Simulation summary

We ran ωB97M-V//r2SCAN+rVV10 on an inhibitor layer of butylamine (bound by BuNH2 + OH* → C4H10N* + H2O) on amorphous HfO$_2$ film surface with an areal OH density of 6.7/nm² (in-plane cell area 1.19 nm²) (remark: r2SCAN+rVV10 missed its lab check on layers' densities and losses; one patch of a glass that a learned potential made; the full layer is unfavourable at 200 °C and 100 Pa) and found that its ΔE$_{rxn}$ per added molecule, 3.3 → 4.2 nm⁻² is 0.27 eV and its ΔE$_{rxn}$ per added molecule, 4.2 → 5 nm⁻² is 0.93 eV.
We ran PBEsol ΔSCF on r2SCAN+rVV10 geometries on a surface C atom (bonded to 3 H, and to C of the adsorbate; 1.1 Å below the adsorbate-free surface's top heavy atom) beside reacted EtCOOH (turned into C4H9O2 (with CH3 from the slab, on Si)) on α-cristobalite SiO$_2$(101) surface with 2.4 OSi(CH3)3 and 2.4 OH groups per nm² (0.61 nm⁻² coverage) (remark: its lab check passed, but had no case like this; one of several forms of this termination; other products may be lower) and found that its carbon 1s ionisation energy referred to the adsorbate-free surface's vacuum level after calibration against a single measured line is 289.30 eV.
We ran LAK on r2SCAN geometries on an O atom (bonded to 3 In at 2.07 to 2.12 Å) in low-density amorphous InGaZnO$_4$ (5.24 g/cm³) (sample 1, generated by quenching, no defect introduced) (remark: such values missed their lab check; a learned potential made the glass) and found that its ¹⁷O quadrupolar coupling constant C_Q is 4.17 MHz.
We ran r2SCAN ΔSCF on r2SCAN+rVV10 geometries on a Si atom (in Cl3Si; bonded to 3 Cl, and to Cu of the surface) of reacted SiCl4 (split into Cl3Si (on Cu) and Cl (on Cu)) on clean Cu(111) (1.14 nm⁻² coverage) (remark: not checked against measurements; other products may be lower) and found that its work-function-corrected Si 2p3/2 binding energy shift vs. Si with 4 bonded Cl neighbours in SiCl$_4$ vapour (Φ of the adsorbate-free surface added) is -3.88 eV, its Si 2p3/2 BE shift due to initial-state effects, relative to Si with bonds to 4 Cl in SiCl$_4$ vapor, with the adsorbate-free surface's WF added is -1.05 eV and its core-hole relaxation component of the silicon 2p3/2 binding energy shift relative to Si bonded to 4 Cl in an isolated SiCl$_4$ molecule, vacuum-aligned by adding the work function of the adsorbate-free slab is -2.83 eV.
When the reaction Ta(NMe2)5 → Ta(NMe2)4* + NMe2* (Ta(NMe2)5 = pentakis(dimethylamido)tantalum) at a full inhibitor layer of acetylacetone (enol) (bound by Hacac → C5H7O2* + ½ H2; 2.5 per nm²), less one molecule per cell, on clean Ru(0001) (in-plane cell area 1.57 nm²) is calculated with rev-vdW-DF2//r2SCAN+rVV10 (remark: not checked against measurements), the ΔE‡ relative to the separated reactants is 1.72 eV, the E$_{TS}$ − E$_{IS}$, with the adsorbed state as initial state (IS) is 2.66 eV and the ΔE‡ shift of the TS level by the inhibitor (inhibited − uninhibited, best site on each) is 3.32 eV.
We ran RPBE at r2SCAN's lattice on a Co interstitial neighboring a substitutional Al atom (Co$_\text{i}$–Al$_\text{Si}$) in silicon (charge 0, C3v symmetry, atom: the defect's Al, with 4 Si and 1 Co as neighbours) (remark: further local modes may be missing) and found that its highest vibrational frequency from a single-atom partial Hessian (all other atoms frozen, 64-site supercell) is 427 cm^-1.